First-principles data

ordered LaSe0.8S0.2 (space group I4/mmm) / HSE06 / computed VBM–CBM gap: 0.00 eV
ScCo2Sn (space group Fm-3m) / r²SCAN / computed VBM–CBM gap: 0.00 eV
CdLa2MnO6 (space group R-3) / optPBE-vdW / computed VBM–CBM gap: 1.83 eV
LaCuAuGa2 (space group I-4m2) / HSE06 / computed VBM–CBM gap: 0.00 eV
AcCd2BiO6 (space group R3) / HSE06 / computed VBM–CBM gap: 2.28 eV
FeMnPtAu5 (space group Pmm2) / HISS / computed VBM–CBM gap: 0.00 eV
Ni2ZrTi (space group C2/m) / v2-sregTM / computed VBM–CBM gap: 0.00 eV
Zn2HgO3 (space group C2/m) / PBEsol / computed VBM–CBM gap: 0.00 eV
SrIrNi (space group Imma) / HSE12s+SOC / computed VBM–CBM gap: 0.00 eV
CuAg3Mo2Te8 (space group F222), under biaxial strain of -1% in the (010) plane / HSE06 / computed VBM–CBM gap: 0.38 eV
Bi3SbSe2Te4 (space group Pm) / HSE06+D3 / computed VBM–CBM gap: 0.59 eV
Ba3ZnTaNbO9 (space group P3m1), using the Sr3ZnTaNbO9 cell parameters / HSE06 / computed VBM–CBM gap: 4.75 eV